Relaxed structures from a DFT study of C on P's site next to Cd on In's site in InP (F-43m)

They can include metastable forms, forms that only their symmetry keeps from distorting, and reference structures, such as a clean host or a free molecule. Many lattices were held, and may come from another functional. Learned potentials proposed many of the starting structures, and made any amorphous part.

A supercell with the defect (1 C, 1 Cd, 107 In and 107 P atoms, charge -1, net moment 1 μB), relaxed in HSE06:
216
Lattice="0 0 17.7201 0 17.7203 0 -17.7203 0 0" pbc="T T T"
In -5.882 0.002 -0.002
In -14.813 2.908 0.036
In -8.857 2.949 0.003
In -11.82 5.9 0.006
In -5.91 5.909 0.003
In -0.005 5.895 0.005
In -14.771 8.864 0.003
In -8.853 8.868 0.004
In -2.949 8.865 0.003
In -11.812 11.811 0.003
In -5.872 11.848 0.008
In -8.855 14.772 0.004
In -11.825 17.715 0.005
In -2.788 14.93 0.138
Cd -0.064 17.66 0.061
P -16.289 1.433 1.504
P -4.383 1.437 1.487
P -10.339 1.473 1.477
P -13.304 4.417 1.475
P -7.369 4.415 1.483
P -1.479 4.419 1.479
P -16.247 7.382 1.477
P -10.335 7.385 1.478
P -4.428 7.385 1.477
P -1.476 10.348 1.475
P -13.306 10.352 1.483
P -7.366 10.354 1.471
P -16.284 13.337 1.487
P -10.336 13.292 1.477
P -4.381 13.34 1.458
P -13.302 16.242 1.479
P -7.372 16.245 1.475
C -1.604 16.115 1.606
In -0.142 14.927 2.794
In -2.788 17.582 2.79
In -5.872 2.919 2.943
In -2.948 5.901 2.948
In -0.004 8.865 2.948
In -14.802 11.849 2.943
In -11.82 14.773 2.947
In -8.855 17.717 2.948
In -14.778 0.013 2.961
In -17.707 2.945 2.961
In -11.817 2.951 2.953
In -14.769 5.904 2.954
In -8.853 5.901 2.951
In -11.82 8.868 2.951
In -5.902 8.866 2.95
In -8.854 11.819 2.95
In -2.952 11.837 2.952
In -5.882 14.769 2.951
P -1.486 1.438 4.383
P -13.283 1.476 4.44
P -7.377 1.473 4.426
P -16.244 4.439 4.44
P -10.335 4.429 4.429
P -4.426 4.424 4.426
P -13.291 7.386 4.429
P -7.379 7.385 4.427
P -1.477 7.385 4.428
P -16.247 10.343 4.426
P -10.335 10.342 4.427
P -4.425 10.345 4.425
P -13.297 13.295 4.426
P -7.375 13.296 4.425
P -1.46 13.337 4.383
P -16.284 16.233 4.383
P -10.336 16.243 4.428
P -4.381 16.262 4.38
In -17.718 0.002 5.882
In -8.856 2.949 5.903
In -2.943 2.92 5.872
In -14.767 2.953 5.907
In -11.814 5.906 5.905
In -5.902 5.903 5.901
In -0.003 5.909 5.91
In -14.772 8.865 5.903
In -8.859 8.862 5.903
In -2.95 8.866 5.902
In -11.818 11.819 5.901
In -5.903 11.817 5.903
In -0.008 11.847 5.873
In -14.802 14.778 5.872
In -8.854 14.77 5.902
In -2.952 14.769 5.883
In -11.812 17.717 5.91
In -5.872 17.713 5.872
P -16.247 1.474 7.379
P -10.334 1.475 7.386
P -4.426 1.473 7.377
P -13.29 4.431 7.387
P -7.382 4.43 7.382
P -1.483 4.415 7.369
P -16.245 7.387 7.386
P -10.336 7.384 7.383
P -4.427 7.385 7.379
P -13.291 10.339 7.381
P -7.382 10.339 7.382
P -1.471 10.353 7.367
P -16.247 13.295 7.377
P -10.335 13.294 7.379
P -4.425 13.295 7.375
P -13.306 16.237 7.368
P -7.366 16.249 7.366
P -1.476 16.245 7.372
In -11.816 2.95 8.863
In -5.904 2.949 8.856
In -0.003 2.95 8.857
In -14.771 5.904 8.863
In -8.86 5.904 8.86
In -2.951 5.901 8.853
In -11.817 8.861 8.86
In -5.903 8.861 8.859
In -0.005 8.867 8.853
In -14.771 11.817 8.855
In -8.859 11.817 8.859
In -2.951 11.818 8.854
In -11.82 14.77 8.852
In -5.902 14.77 8.854
In -0.004 14.772 8.855
In -14.771 17.717 8.856
In -8.853 17.716 8.853
In -2.949 17.717 8.855
P -13.296 1.473 10.341
P -7.386 1.475 10.334
P -1.477 1.474 10.339
P -16.247 4.424 10.341
P -10.339 4.429 10.339
P -4.429 4.429 10.335
P -13.292 7.381 10.339
P -7.383 7.384 10.336
P -1.478 7.385 10.335
P -16.245 10.335 10.334
P -10.336 10.337 10.336
P -4.427 10.341 10.335
P -13.291 13.291 10.334
P -7.379 13.294 10.335
P -1.477 13.292 10.335
P -16.247 16.244 10.338
P -10.336 16.242 10.335
P -4.428 16.243 10.335
In -14.78 2.941 11.828
In -8.863 2.95 11.816
In -2.953 2.951 11.817
In -11.819 5.902 11.818
In -5.905 5.906 11.815
In -0.006 5.9 11.82
In -14.771 8.857 11.816
In -8.86 8.86 11.816
In -2.951 8.867 11.819
In -11.814 11.816 11.814
In -5.902 11.819 11.817
In -0.003 11.81 11.811
In -14.77 14.767 11.817
In -8.853 14.769 11.82
In -2.948 14.773 11.819
In -11.821 17.715 11.82
In -5.91 17.717 11.812
In -0.005 17.715 11.825
P -16.254 1.466 13.311
P -10.341 1.473 13.296
P -4.44 1.476 13.282
P -13.296 4.424 13.296
P -7.387 4.43 13.29
P -1.474 4.418 13.302
P -16.247 7.379 13.296
P -10.339 7.381 13.291
P -4.429 7.386 13.291
P -13.29 10.333 13.289
P -7.382 10.339 13.29
P -1.483 10.352 13.305
P -16.244 13.28 13.282
P -10.335 13.291 13.291
P -4.426 13.295 13.296
P -13.304 16.246 13.303
P -7.369 16.237 13.306
P -1.479 16.241 13.301
In -2.96 0.013 14.777
In -11.829 2.94 14.78
In -0.037 2.91 14.811
In -5.906 2.953 14.768
In -14.78 5.892 14.779
In -8.863 5.904 14.77
In -2.953 5.903 14.769
In -11.816 8.857 14.77
In -5.904 8.864 14.771
In -0.003 8.864 14.77
In -14.767 11.814 14.767
In -8.856 11.817 14.771
In -2.943 11.848 14.801
In -17.708 14.759 14.776
In -11.817 14.767 14.769
In -5.871 14.777 14.801
In -14.813 17.684 14.812
In -8.856 17.717 14.771
P -7.378 1.473 16.247
P -10.341 4.424 16.247
P -4.44 4.438 16.244
P -13.296 7.379 16.247
P -7.386 7.386 16.245
P -1.477 7.382 16.246
P -16.247 10.342 16.247
P -10.334 10.335 16.245
P -4.426 10.343 16.247
P -13.283 13.281 16.244
P -7.377 13.295 16.247
P -10.339 16.244 16.247
P -1.503 1.434 16.286
P -13.313 1.466 16.254
P -16.254 4.409 16.254
P -1.486 13.337 16.282
P -16.289 16.216 16.288
P -4.383 16.233 16.283
In -2.96 2.943 17.707
In -17.718 11.838 17.718
In -14.778 14.76 17.708
